Calculations on the aqueous cleavage of the Si-O bond of Si(OH)3-OC2H5 (a cluster model of deposited SiO2) by HF with H3O⁺ (associative mechanism, 3 additional explicit waters, preformed etchant complex at 1 mol/L) with r2SCAN-D4/SMD//B3LYP-D4 (remark: this method missed its lab check) yield a complexation free energy at 25 °C (reactant complex minus separated reactants) of 16.6 kJ/mol, a G(TS1) − ΣG(isolated reactants) at 25 °C (Si–F bond formation and 3 H transfers) of 55.1 kJ/mol, a ΔG of the adduct intermediate with respect to the separate reactants at 25 °C of 11.1 kJ/mol, a Gibbs free energy of TS2 (Si–O bond cleavage) relative to the separated reactants at 25 °C of 16.5 kJ/mol and a ΔG_PC relative to isolated reactants (T = 25 °C) of -9.5 kJ/mol. With r2SCAN+rVV10, we obtain for hydroxylated monoclinic ZrO2(001) with 7.5 μ-OH per nm², after adsorbing 0.9 HCl/nm² (in-plane supercell area: 1.07 nm2) (remark: from a provisional projection) a pre-modification mean ICOHP of the back bonds to Zr that survive, at surface O that becomes bonded to 1 added H of -6.25 eV and a back-bond strength as mean ICOHP after modification, intact O–Zr bonds of surface O bonded to 1 added H of -3.36 eV. Calculations on the reaction Ta-N + HBr → Ta-Br + H-N of one molecule with one Ta-N bond in amorphous Ta3N5 (at one 1.94 Å bond picked for a low product, with the attacked Ta bonded to 5 N, and the leaving N to 3 Ta at angles of 100° and 102° to the bond) with PBE0-D3(BJ) on r2SCAN+rVV10 geometries (remark: a learned potential made the glass; the molecule falls apart with no barrier; the attacked bond doesn't fully break) yield a theoretical E_g(Γ) of the product cell of 2.99 eV. With r2SCAN meta-GGA, we obtain for the V_Ni–Ar complex in Ni2Si (Pnma) (lowest in energy of the symmetry-distinct Ni sites, Ar coordination: 10 Ni + 6 Si) a minimum Ar-Ni distance of 2.57 Å, a minimum Ar-Si distance of 2.61 Å and a d(Ar–V_Ni) with the vacancy at the nearest ideal Ni site of 0.10 Å. Calculations on WF6 adsorbed on hydroxylated MgO(111), with 13.1 bridging OH per nm² (coverage 1.09 per nm², intact) with r2SCAN+rVV10 (remark: at best metastable, as a reacted form is lower in r2SCAN+rVV10; a bond of the surface opens) yield a shortest adsorbate–surface W–O distance of 1.84 Å, a shortest H···F hydrogen-bond distance (surface O-H donor) of 1.44 Å and a largest change in d(W–F) from the free to the adsorbed molecule of 0.174 Å. With HSE06 ΔSCF on r2SCAN+rVV10 geometries, we obtain for an Al atom (in C4H10AlO; bonded to O and C, and to 2 O of the surface) of the adsorbed product of the step O-H* + AlMe2(OiPr) → O-AlMe(OiPr)* + CH4 on hydroxylated (-111) surface of monoclinic HfO2 (2.3 terminal OH/nm², 2.3 bridging OH/nm², 2.3 H2O/nm²) (adsorbate coverage of 0.76 per nm²) (remark: its lab check passed, but had no case like this; its calibration, in a metal, may not carry over; the product may have lower forms) an Al 2p3/2 binding energy (referenced to the vacuum level of the adsorbate-free surface, calibrated to one measured line) of 78.81 eV. With rev-vdW-DF2, we obtain for the transition state for diffusion of B into the Si/Ti-terminated C54-TiSi2(131) surface (axes a < b < c, 1.4 B atoms/nm², between its most stable site up to 2.15 Å deep and that 2.15 to 4.3 Å deep) (remark: the saddle leads to a state with a displaced host atom) a B height above the topmost atoms of the clean surface of -2.83 Å, a shortest B–Si distance of 2.05 Å, a shortest B–Ti distance of 2.37 Å and a Bader charge on B of -1.37 e. With PBEsol on r2SCAN+rVV10 geometries, we obtain for a shorted metal-ferroelectric-metal structure of Pca2_1 Hf0.5Zr0.5O2(001) with W(110) as top and bottom electrodes (8 cation planes thick, ordered alloy, bcc W strained to fit the film, abrupt single-domain model, polarization counted from cubic fluorite, with Mg in place of all the outermost cations and 1 O removed for each outermost cation at its top interface, at the top electrode) (remark: the same calculation in r2SCAN+rVV10 missed its lab check; includes any change in the interface's bonding) a ferroelectric modulation of the electron barrier height (polarisation away from minus towards the electrode) of 0.31 eV. Calculations on an O atom (bonded to 2 In and 1 Ga at 1.84 to 2.16 Å) in amorphous In-Ga-Zn oxide (In:Ga:Zn = 1:3:6) (defect-free, quenched sample 5) with LAK on r2SCAN geometries (remark: such values missed their lab check; a learned potential made the glass) yield a ¹⁷O quadrupole coupling C_Q (eQV_zz/h) of 2.66 MHz. Calculations on the aqueous-phase hydrolysis of the Si-O linkage by H3O⁺ in the Si(OSiH3)(OH)2-OSiH3 cluster representing SiO2 (microsolvated by 4 extra waters, 1 mol/L etchant, associative route) with ωB97M-V/C-PCM//B3LYP-D4 (remark: this method missed its lab check; the change with temperature is unreliable; probably too high, as the hydronium must stay beside the bond) yield a per-bond log10 TST rate (rate in s⁻¹) for 1 M etchant at T = 80 °C of -0.9 and a per-bond log10 TST rate (rate in s⁻¹) for 1 M etchant at T = 160 °C of -0.4. With r2SCAN+rVV10, we obtain for a 6-layer stack of BN in Ab Bc Ab Ca Bc Ca stacking (registry given bottom first, anions in caps) (remark: not checked against measurements) a theoretical electronic band gap of 4.67 eV. Calculations on P_Sb at the Sb core of the 30° Shockley partial dislocation in GaSb (F-43m) (Burgers vector 1/6⟨112⟩, line along ⟨110⟩, glide plane (111), core structure: glide set, with its core atoms paired along the line, one defect per 17.3 Å of line) with HSE06 on r2SCAN geometries (remark: the same calculation in r2SCAN missed its lab check in Si; an electronic state is unsure) yield an E_b to the dislocation (E_b > 0 attractive), E_F − E_VBM = 0.1 eV of 0.28 eV and an E_b to the dislocation (E_b > 0 attractive), E_F − E_VBM = 0.65 eV of 0.28 eV. With r2SCAN+rVV10, we obtain for the band of the O-H stretch of hydrogen-bonded OH bonded to Si (the lower in wavenumber of 2 such; one mode per cell) at the reacting site after the step O-H* + O-Ru(C5H5)* → (O)2Ru* + CpH (earlier: RuCp2 binds at O-H and loses Cp as CpH) on a-SiO2 surface at a coverage of 4.1 OH/nm² (slab model with a cell area of 1.5 nm²) (remark: such values missed their lab check in r2SCAN+rVV10; one small patch, and a learned potential made the glass; the product may have lower forms) a vibrational frequency in the harmonic approximation of 3453 cm^-1 and a harmonic wavenumber ν̃ of the deuterated analogue (D instead of H) of 2519 cm^-1. Calculations on near-interfacial O_i defect in an a-HfO2/a-Al2O3 stack (layer: amorphous Al2O3, distance from interface 1: 5.5 Å, bonded atoms: 1 Al + 1 O (charge +1), 3 Al (charge -2)) with r2SCAN meta-GGA (remark: one site in one model; the glass itself may hold the carrier; not converged with the cell's size; the same calculation in HSE06 missed its lab check) yield an E_t − E_v (0/-2), a-HfO2 of 0.90 eV. With r2SCAN+rVV10, we obtain for one C atom on free-standing pristine monolayer 1H-WS2 (remark: r2SCAN+rVV10 missed the one such barrier measured; a trap on the path costs more to leave; the top is a crossing of two spin states, not a saddle) an energy barrier from its landing spot through the sheet to the opposite side of 0.97 eV. With ωB97M-V//r2SCAN+rVV10, we obtain for a neutral P atom on N's site in hydrogen-covered AlN(000-1) (3/4 ML H, 1.00 nm² supercell) (remark: r2SCAN+rVV10 missed its lab check; includes a rearrangement of the surface) a segregation energy from the fifth atomic layer to a covered site in the top atomic layer (negative if favorable) of -1.09 eV, a surface segregation energy from the fifth atomic layer to a threefold site (negative if favourable) of -2.43 eV and a segregation energy, E(atomic layer 3) − E(atomic layer 5) of -0.14 eV.